| Crystal | Symmetry | Case | Theory | Remark | Effective mass of electrons [mₑ] |
|---|---|---|---|---|---|
| RbKLiP | P63mc | - | LDA | doubtful: it relaxed to a cell whose proportions differ from the given one's by over 8% | 0.19 |
| AsOF | P2_1, #4 | - | rVV10 | - | 1.15 |
| Li4HF3 | Pm-3m | -0.75% uniaxial strain along [111] | HSE | doubtful: the differences between the cells may be largely numerical noise or rounding | 1.21 |
| Ba2ZnS3 | Pnma, #62 | - | r²SCAN+rVV10 | - | 0.56 |
| anti-La2O3-type magnesium nitride | - | - | r²SCAN | - | 0.20 |
| C2H5F6N2As | P2_1/c, #14 | - | r²SCAN+D3(BJ) | - | 1.19 |
| C4H9Cl2F3O3PSeSb | P2_1/c, #14 | - | vdW-DF-cx | doubtful | 2.41 |
| C6H2Br2N2O | P212121 | at 3 GPa | r²SCAN+D3(BJ)-ATM | - | 3.24 |
| chlorine (Cl) | C2/m, #12 | - | r²SCAN | - | 0.81 |
| BaSr3SeTe3 | Amm2, #38 | (010) plane strained biaxially by -1% | r²SCAN | doubtful | 0.37 |
| CsBiCl6 | R-3m, #166 | - | r²SCAN | - | 0.60 |
| CsH5P2O8 | P-1, #2 | - | r²SCAN | - | 0.50 |